Computed values

TaCu4Zn5 in No. 123, neutral antisite Cu on the Zn sublattice (Cu_Zn) (site 1 of 3), 40-atom supercell, referenced to the pure elements by r²SCAN → defect formation energy 0.18 eV
CdZn5S5Se in Cm, neutral Se-on-S antisite (site 4 of 5), 36-atom cell, from the pure elements by AM05 (remark: doubtful: it includes the strain energy of another functional's geometry) → defect formation energy 0.20 eV
Y4GaTeSe2 in No. 10, neutral antisite Se on the Ga sublattice (Se_Ga), 32-atom supercell, referenced to the pure elements by PBEsol → defect formation energy -2.46 eV
MgIn2Se4 in No. 111, neutral In-site vacancy (V_In), 28-atom supercell, referenced to the pure elements by HSE06 (remark: doubtful: it includes the strain energy of another functional's geometry) → defect formation energy 4.18 eV
SrRh6GeAs3 in No. 187, neutral As-site vacancy (V_As), 33-atom supercell, referenced to the pure elements by HSE06 (remark: doubtful: it includes the strain energy of another functional's geometry) → defect formation energy 3.08 eV
NaSrRhF6 in P312, neutral Cu interstitial, 27-atom cell, from the pure elements by vdW-DF-C09 (remark: doubtful: it includes the strain energy of another functional's geometry) → defect formation energy 2.20 eV
Y3AgIn3Ge2 in No. 157, neutral In-site vacancy (V_In), 27-atom supercell, referenced to the pure elements by r²SCAN → defect formation energy 0.81 eV
SrMg6Zn4 in No. 187, neutral Zn-site vacancy (V_Zn) (9-fold site), 33-atom supercell, referenced to the pure elements by r²SCAN → defect formation energy 0.84 eV
Ag3Al5 in No. 99, neutral antisite Al on the Ag sublattice (Al_Ag) (site 2 of 3), 32-atom supercell, Al-rich conditions by PET-OMAD-S (machine-learned potential) → defect formation energy -0.13 eV
Ba6PtAu2Zn in No. 146, neutral Au-site vacancy (V_Au) (next to 1 Zn), 30-atom supercell, referenced to the pure elements by r²SCAN → defect formation energy 1.51 eV
ordered AlP0.4As0.2Sb0.4 in No. 44, neutral antisite As on the Sb sublattice (As_Sb), 70-atom supercell, referenced to the pure elements by LDA (remark: doubtful: it includes the strain energy of another functional's geometry) → defect formation energy -0.55 eV
LaAg4Zn8 in No. 12, neutral interstitial Zn (Zn_i), 26-atom supercell, referenced to the pure elements by vdW-DF (remark: doubtful: it includes the strain energy of another functional's geometry) → defect formation energy -0.06 eV